{"formula": "pristine W(110) surface", "case": "reaction Cu(acac)2 → Cu(acac)* + acac* (dissociative adsorption), periodic surface cell, 1.13 nm²", "xc": "RPBE//r2SCAN+rVV10", "remark": "r2SCAN+rVV10 missed its lab check on barriers; a higher saddle may lie on the way; a lower path may exist; crowded by its periodic images; other bonds change too; the saddle covers only a later part of the step; the saddle covers only part of the step", "reverse barrier [eV]": 1.33}
{"formula": "amorphous phase of In-Ga-Zn-O with 3:1:2 cation stoichiometry", "case": "Zn atom (bonded to 4 O; 3.83 Å from the defect) at interstitial H (charge +1; as a hydroxyl; nearest metals In at 2.5 Å, Ga at 2.5 Å, In at 2.6 Å, In at 2.7 Å and Zn at 2.8 Å)", "xc": "r2SCAN", "remark": "such values missed their lab check; a learned potential made the glass; the sign means little, as η is near 1", "quadrupole coupling C_Q of ⁶⁷Zn [MHz]": -18.3, "field-gradient asymmetry η": 1}
{"formula": "a single H adatom on bare cubic TaN(100), distorted", "xc": "transition-state theory on RPBE with rev-vdW-DF2's prefactor", "remark": "the same calculation in r2SCAN+rVV10 missed its lab check on barriers; a soft, vacancy-free slab, unlike the real crystal", "rate per path of hopping in the second easiest direction (25 °C) [s⁻¹]": 0.67, "rate per path of hopping in the second easiest direction (100 °C) [s⁻¹]": 310, "rate per path of hopping in the second easiest direction (250 °C) [s⁻¹]": 350000, "rate per path of hopping in the second easiest direction (400 °C) [s⁻¹]": 1.7e+07}
{"formula": "coherent, periodic (001) multilayer of perovskite-phase SrTiO3 and CaTiO3", "case": "3 and 1 cation planes in turn, stress-free, space group Pmc21, pseudocubic axes a ≤ b, single domain at 0 K and fixed strain", "xc": "LDA", "remark": "the same calculation in r2SCAN+rVV10 missed its lab check; functionals disagree over twofold along one direction; the cell is polar, so this may be a frozen ferroelectric's response; omits the quantum motion that keeps real SrTiO3 non-polar", "mean static permittivity": 176, "static permittivity normal to the layers": 248, "static permittivity along a": 140, "static permittivity along b": 140, "static permittivity along c": 248}
{"formula": "3C-SiC", "sg": "F-43m, No. 216", "case": "platinum-on-silicon substitution (Pt_Si), 3C polytype, charge +1, spin 1/2, about C1 symmetry, nucleus: Si with 4 C at 1.88 to 1.90 Å, 3.15 Å from the atom with the most spin", "xc": "DD-PBE0 on HSE06 geometries", "remark": "the isotropic part lacks core polarization", "isotropic ²⁹Si hyperfine coupling a [MHz]": -16.0, "axial ²⁹Si hyperfine coupling b (A∥ = a + 2b) [MHz]": -1.47}
{"formula": "zircon (ZrSiO4)", "case": "complex formed by a nitrogen-on-oxygen substitution and a nitrogen-on-oxygen substitution (N_O–N_O), charge +1, spin 1/2, about C1 symmetry, nucleus: Zr with 6 O at 2.06 to 2.42 Å and 2 N at 2.16 to 2.25 Å, 2.16 Å from the atom with the most spin", "xc": "r2SCAN on HSE06 geometries", "remark": "a lower, rearranged state exists", "quadrupole coupling eQVzz/h of ⁹¹Zr [MHz]": -33.6, "net spin on the atom (in its Voronoi cell) [electrons]": 0.006}
{"formula": "monoclinic HfO2", "case": "complex formed by a magnesium-on-hafnium substitution and a sulfur-on-oxygen substitution (Mg_Hf–S_O), charge +1, spin 1/2, on the O site with 3 Hf at a mean 2.08 Å, about C1 symmetry, nucleus: O with 3 Hf at 2.06 to 2.16 Å, 2.57 Å from the atom with the most spin", "xc": "DD-PBE0 on HSE06 geometries", "remark": "this charge is never the stable one", "isotropic ¹⁷O hyperfine coupling a [MHz]": -26.5, "axial ¹⁷O hyperfine coupling b (A∥ = a + 2b) [MHz]": -14.5, "quadrupole coupling eQVzz/h of ¹⁷O [MHz]": 1.21, "net spin on the atom (in its Voronoi cell) [electrons]": 0.089}
{"formula": "hafnon (HfSiO4)", "case": "nitrogen-on-oxygen substitution (N_O), total magnetization (μB): 1 for q = +2, 0 for q = +1, metastable minimum for q = +1", "xc": "HSE06", "remark": "one charge is never the lowest (negative U); the same atoms are lower as another defect", "transition level above valence band (+2/+1) [eV]": 1.44, "transition level below conduction band (+2/+1) [eV]": 5.80}
{"formula": "amorphous InGaZnO4 (cooled at 3 K/ps)", "case": "O atom (bonded to 2 In and 1 Zn at 1.93 to 2.09 Å), defect-free, quenched sample 6", "xc": "LAK on r2SCAN geometries", "remark": "such values missed their lab check; a learned potential made the glass", "quadrupole coupling C_Q of ¹⁷O [MHz]": 3.50}
{"formula": "the aqueous equilibrium [Fe(C5H7O2)(H2O)4]⁺ ⇌ [Fe(C5H7O2)(OH)(H2O)2] + H2O + H⁺", "case": "ligand, in any protonation state: acetylacetonate", "xc": "r2SCAN-D4/SMD//B3LYP-D4 with no outer waters and a literature proton hydration energy", "remark": "the same calculation in ωB97M-V/SMD missed its lab check; the method's mean absolute error on like measurements is 4.0 log units", "pKa at 25 °C": 10.9}
{"formula": "reaction MoO2(acac)2* → MoO(acac)2* + O* on Mo(110) precovered with 9.1 NH per nm²", "case": "1.75 nm² cell, acac: acetylacetonate", "xc": "r2SCAN+rVV10//rev-vdW-DF2", "remark": "the same calculation in rev-vdW-DF2 missed its lab check on clean surfaces' barriers; the layer has a lower arrangement that the search missed; the barrier may be too high, as the path starts above the reactants' lowest state; the layer rearranges into a higher form than its reference, and a lower one may exist; any barrier to entering the layer is left out", "energy of the transition state relative to the gas-phase reactant [eV]": -3.09}
{"formula": "amorphous phase of In-Ga-Zn-O with 4:1:1 cation stoichiometry", "case": "Zn atom (bonded to 4 O; 3.98 Å from the defect) at an O vacancy with one H 2.9 Å away (charge -1; as H on metal; the missing O was bonded to 3 In and 1 Zn; the metals nearest to the vacant site are In at 1.9 Å, In at 2.1 Å, Zn at 2.2 Å, In at 2.2 Å and In at 3.6 Å)", "xc": "r2SCAN", "remark": "such values missed their lab check; a learned potential made the glass; it may ionize in a larger cell; metals trap two of the electrons, and in HSE06 such forms are almost never as stable as charge +1", "quadrupole coupling C_Q of ⁶⁷Zn [MHz]": -15.7, "field-gradient asymmetry η": 0.56}